First-principles data

BaCoN3 (C2/m), (11-1) surface, ending in N over N and N by r2SCAN meta-GGA -> local magnetic moment of the topmost Co atoms 0.99 μ_B
CrMo2B2 (P4/mbm), (100) surface plane, top layer half a plane of Cr, then B by r2SCAN meta-GGA -> local magnetic moment of the topmost Cr atoms 3.35 μ_B
PdNiZnF6 (P-31c), (10-12) surface plane, top layer 2 F, then 2 F and ZnNi by r2SCAN+U -> local magnetic moment of the topmost Ni atoms 1.69 μ_B
Fe5P4O16 (P-1), (01-1) surface plane, top layer FeO, then O by r2SCAN+U -> local magnetic moment of the topmost Fe atoms 3.25 μ_B
NiSb2F8 (C2/c), (110) surface, ending in 2 F over Sb by r2SCAN+U -> local magnetic moment of the topmost Ni atoms 1.74 μ_B
IrCoTaMg (F-43m), (100) surface plane, top layer half a plane of CoIr, then MgTa by r2SCAN meta-GGA -> local magnetic moment of the topmost Co atoms 1.64 μ_B
NiAs-type CrSe (P63/mmc), (10-10) surface plane, top layer Se, then 2 Cr by r2SCAN meta-GGA -> local magnetic moment of the topmost Cr atoms 3.67 μ_B
TiErGe (P4/nmm), (100) surface plane, top layer TiErGe, then TiErGe by r2SCAN meta-GGA (remark: 4f moments left out) -> local magnetic moment of the topmost Ti atoms 0.88 μ_B